formula	space group	theory	result
La4Mg3Rh2	P2/m	DFT (r2SCAN)	5d-projected electron count per La site in the occupied bands 2.5; centroid of the occupied La 5d PDOS (EF = 0) -1.70 eV; 4f-projected electron count per La site in the occupied bands 0.2; centroid of the occupied La 4f PDOS (EF = 0) -1.64 eV; 4d-projected electron count per Rh site in the occupied bands 8.4; centroid of the occupied Rh 4d PDOS (EF = 0) -2.49 eV
intermetallic YCo4Ga	F-43m, No. 216	DFT (r2SCAN)	4p-projected electron count per Ga site in the occupied bands 2.5; centroid of the occupied Ga 4p PDOS (EF = 0) -3.28 eV